- atomic H adsorbed on Mo(110) precovered with 1.1 PhEt per nm², 1.75 nm² cell, PhEt: ethylbenzene: rev-vdW-DF2 (remark: this method missed its lab check on clean surfaces; the clean surface's cell may differ in width) change in adsorption energy from the clean surface (positive if weaker) 0.01 eV